At the rev-vdW-DF2 level, adsorbed SiHI2 on the silicon-terminated (10-12) surface of NbSi2 already bearing 7.8 CH3 per square nanometer (1.53 nm² surface supercell) (remark: the surface itself rearranges; the layer rearranges into a higher form than its reference, and a lower one may exist; an adsorbate has partly split; may include a further rebuilding of the surface) shows a d(I_ads–Nb_surf), shortest of 2.98 Å, a shortest Si_ads–Si_surf distance of 2.41 Å, a d(Si_ads–Nb_surf), shortest of 2.61 Å, a d(H_ads–Nb_surf), shortest of 1.88 Å, a maximum I–Si bond distance in the adsorbate of 2.98 Å and an intra-adsorbate Si–H bond length of 1.78 Å.